Computed values

Calculations on wurtzite MgTe, 180° domain wall, (31-40) wall plane (IDB* model, kink interval 3½ cells, step mechanism: kink motion) with r2SCAN+rVV10 (remark: not checked against measurements; small changes of the gap are unreliable) yield a computed E<sub>g</sub> (of a single domain, on the supercell's k-mesh) of 3.2 eV, a computed E<sub>g</sub> (with the walls, on the supercell's k-mesh) of 3.1 eV, a ΔE<sub>v</sub> (relative to single domain) of 0.06 eV and a conduction band minimum relative to that of a single domain of 0.02 eV.
Calculations on interstitial C in 4H-SiC in P63mc (net spin 1 μB at charge -1 and 0 μB at charge -2) with HISS (remark: such values missed their lab check) yield a vertical photoionisation energy for electron release from charge state -2 of 1.10 eV, a vertical photoluminescence energy for hole capture at charge -2 of 2.58 eV and a vertical excitation energy from the VBM to the defect level, initial charge state -1 of 3.64 eV.
With LAK on r2SCAN geometries, we obtain for an O atom (of a hydroxyl; neighbours Ga at 1.95 Å (which has 4 O), In at 2.29 Å (6 O); H at 0.974 Å; 0.97 Å from the defect) at interstitial H (charge -1; as a hydroxyl; nearest metals Ga at 2.4 Å, In at 2.5 Å, Zn at 2.6 Å, In at 2.7 Å and Zn at 2.7 Å) in amorphous InGaZnO4 (cooled at 270 K/ps) (remark: such values missed their lab check; a learned potential made the glass; it may ionize in a larger cell; metals trap two of the electrons, and in HSE06 such forms are almost never as stable as charge +1; includes a lasting rearrangement of the glass) an oxygen-17 quadrupolar coupling C_Q of -6.17 MHz and a quadrupolar asymmetry parameter η<sub>Q</sub> of 0.53.
With DFT-r2SCAN, we obtain for interstitial F at the 90° Shockley partial in Ge in Fd-3m (Burgers vector 1/6⟨112⟩, line along ⟨110⟩, glide plane (111), core structure: glide set, with the double-period reconstruction, one defect per 16.1 Å of line) (remark: this method missed its lab check in Si) a segregation energy to the dislocation for charge state -1, sign chosen so that positive means attraction of 0.64 eV.